DFT results

orthorhombic MgZrCl$_3$ in Cmcm, No. 63 by DFT (PBE) (remark: doubtful: a missing or small moment may come from starting with too little spin, or none) -> average volume per atom 21.2 Å^3/atom
rhombohedral Cs$_4$HfSnCl$_{12}$ in R$\bar{3}$m, No. 166 by DFT (PBE) -> average volume per atom 34.1 Å^3/atom
orthorhombic MgZnO$_2$ in Pmc2$_1$, No. 26, uniaxially strained by +1% along [100] by rigid-ion Morse (force field) -> average volume per atom 11.9 Å^3/atom
Ni3Ag3Bi2 in Pm by PET-OMat-S (machine-learned potential) -> lowest zone-center optical phonon frequency (negative if imaginary) 50.10 1/cm
tetragonal ZrTaCu$_2$ in P4mm, No. 99 by DFT (PBE) -> average volume per atom 16.2 Å^3/atom
trigonal W$_2$SSe$_2$Te in P3m1, No. 156, P3m1 ordering, 22% unlike pairs by rev-vdW-DF2 (remark: doubtful: a label or description may not fit the structure that was computed) -> theoretical E$_{gap}$ 0.63 eV
cubic Sn in Ia$\bar{3}$, No. 206 by WC -> DOS near E$_F$ (about ±0.2 eV) 0.329 states/eV per atom
monoclinic HgAlGaS$_4$ in P2, No. 3 by DFT (PBEsol) -> minimum first-shell distance around Hg 2.540 Å, longest Hg bond length in the first coordination shell 2.543 Å
pyrochlore La$_2$Zr$_2$O$_7$ by hybrid DFT (HSE06) -> theoretical E$_{gap}$ 5.60 eV
tetragonal CdZnS$_2$ in P$\bar{4}$m2, No. 115, (001) in-plane biaxial strain of -4.5%, no out-of-plane cell relaxation by Stillinger-Weber (force field) -> energy relative to the unstrained structure 51.11 meV per atom, ⟨σ$_∥$⟩ (tension positive) -8.751 GPa
hexagonal VMoSe$_4$ in P$\bar{6}$m2, No. 187 by DFT-LDA -> net spin moment 0.13 Bohr magnetons per atom
orthorhombic ZnS$_2$O$_5$ in Pbcn, No. 60 by DFT (PBE) (remark: doubtful: it includes the strain energy of another functional's geometry) -> formation enthalpy -1.14 eV atom⁻¹